First-principles data

| compound | space group | method | result |
|---|---|---|---|
| Tb2O2ICl | P4mm | optB86b-vdW | ρ_calc 6.92 g/cm^3; energy above the convex hull of competing phases 25 meV/atom |
| NaBS2O8 | P2/c | r²SCAN+rVV10 | ρ_calc 2.53 g/cm^3; energy above the convex hull of competing phases -17 meV/atom; cohesive energy of the solid 4.83 eV atom⁻¹ |
| BeNi3B2 | C2/m | GGA-PBE | ρ_calc 6.69 g/cm^3; energy above the convex hull of competing phases 13 meV/atom; cohesive energy of the solid 5.39 eV atom⁻¹; DOS at the Fermi level 0.32 per eV per atom |
| KRbO2 | P-62m | r²SCAN | ρ_calc 3.37 g/cm^3; energy above the convex hull of competing phases 19 meV/atom; cohesive energy of the solid 2.95 eV atom⁻¹ |
| TaRaCl7 | P312 | GGA-PBE | ρ_calc 3.08 g/cm^3; cohesive energy of the solid 3.90 eV atom⁻¹ |
| Be2IrCo | Fm-3m | r²SCAN | ρ_calc 11.15 g/cm^3; energy above the convex hull of competing phases 40 meV/atom; cohesive energy of the solid 5.28 eV atom⁻¹; DOS at the Fermi level 0.26 per eV per atom |
| YWN3 | Pna21 | r²SCAN | ρ_calc 8.68 g/cm^3; cohesive energy of the solid 6.48 eV atom⁻¹ |
| AlIr2Sc6 | Immm | r²SCAN | ρ_calc 6.02 g/cm^3; energy above the convex hull of competing phases 54 meV/atom; cohesive energy of the solid 5.34 eV atom⁻¹; DOS at the Fermi level 0.94 per eV per atom |
| Ti3Na2Br8 | R-3m | r²SCAN+rVV10 | ρ_calc 3.85 g/cm^3; energy above the convex hull of competing phases 35 meV/atom; cohesive energy of the solid 3.68 eV atom⁻¹ |
| Mo3VTlS8 | R-3m | r²SCAN+rVV10 | ρ_calc 4.67 g/cm^3; energy above the convex hull of competing phases 17 meV/atom; cohesive energy of the solid 4.80 eV atom⁻¹ |
| SnAuLa | P63mc | r²SCAN | ρ_calc 9.10 g/cm^3; energy above the convex hull of competing phases 15 meV/atom; cohesive energy of the solid 4.48 eV atom⁻¹; DOS at the Fermi level 0.07 per eV per atom |
| Rh2B | Pnma | r²SCAN | ρ_calc 10.45 g/cm^3; energy above the convex hull of competing phases 77 meV/atom; cohesive energy of the solid 5.92 eV atom⁻¹; DOS at the Fermi level 0.77 per eV per atom |
| Mn3KO6 | Cmcm | r²SCAN+U | ρ_calc 3.52 g/cm^3; energy above the convex hull of competing phases 1 meV/atom |
| Co2VAl | Fm-3m | r²SCAN+rVV10 | ρ_calc 7.00 g/cm^3; energy above the convex hull of competing phases -81 meV/atom; cohesive energy of the solid 5.10 eV atom⁻¹; DOS at the Fermi level 0.28 per eV per atom |
| Hg3O | P42/ncm | r²SCAN+rVV10 | ρ_calc 10.53 g/cm^3; cohesive energy of the solid 1.42 eV atom⁻¹ |
| RhCrCaO4 | Imma | r²SCAN+U | ρ_calc 5.11 g/cm^3; energy above the convex hull of competing phases 61 meV/atom |